Calculated properties

CrRu5 [Amm2] | LDA | average DOS within approximately ±0.4 eV of the Fermi level 0.955 states/eV per atom
Ir$_{2}$Ti$_{2}$La [I4/mmm], neutral iridium-on-titanium antisite defect (Ir$_{\mathrm{Ti}}$), simulation box of 25 atoms | HSE06 | average DOS within approximately ±0.4 eV of the Fermi level 0.650 states/eV per atom
Al$_{5}$Mo [P6$_{3}$22], hafnium replacing molybdenum (Hf$_{\mathrm{Mo}}$), substituted fraction x = 1/8 | optB86b-vdW | average DOS within approximately ±0.4 eV of the Fermi level 0.245 states/eV per atom
SnPtHf$_{6}$ [Pm$\bar{3}$], neutral tin-on-platinum antisite defect (Sn$_{\mathrm{Pt}}$), simulation box of 32 atoms | r2SCAN | average DOS within approximately ±0.4 eV of the Fermi level 0.777 states/eV per atom
Cu$_{5}$Pt$_{2}$Mn [Pbam], neutral platinum-on-manganese antisite defect (Pt$_{\mathrm{Mn}}$), simulation box of 32 atoms | PBEsol | average DOS within approximately ±0.4 eV of the Fermi level 0.419 states/eV per atom | spin polarization ratio near the Fermi energy 0.89 % | net spin magnetization integrated over the cell 4.162 μ_B | maximum local spin moment 3.656 μ_B
Bi$_{3}$Sn$_{3}$Cu$_{5}$Au [P3m1] | HSEsol | average DOS within approximately ±0.4 eV of the Fermi level 0.339 states/eV per atom
Sn$_{2}$Ag$_{5}$Pd [P3m1] | HISS | average DOS within approximately ±0.4 eV of the Fermi level 0.274 states/eV per atom
AgNiCa$_{2}$C [P4/mmm] | LDA | average DOS within approximately ±0.4 eV of the Fermi level 0.398 states/eV per atom
Cu$_{2}$Au$_{7}$ [P$\bar{3}$1m], palladium replacing gold (Pd$_{\mathrm{Au}}$) (next to 6 Au and 6 Cu), substituted fraction x = 1/21 | r2SCAN (remark: doubtful) | average DOS within approximately ±0.4 eV of the Fermi level 0.240 states/eV per atom
Cu$_{5}$AuPt$_{2}$ [I4/mmm] | r²SCAN+rVV10 | average DOS within approximately ±0.4 eV of the Fermi level 0.386 states/eV per atom
IrMo$_{3}$Ta$_{4}$ [Pmmm], hafnium replacing tantalum (Hf$_{\mathrm{Ta}}$) (next to 4 Ir and 4 Mo), doped with 12.5% hafnium | PBEsol (remark: doubtful: the average over energy may be far from the value at the Fermi level itself, and can even change the other way) | average DOS within approximately ±0.4 eV of the Fermi level 0.578 states/eV per atom
rhombohedral CuLaO$_{3}$ | WC | average DOS within approximately ±0.4 eV of the Fermi level 0.272 states/eV per atom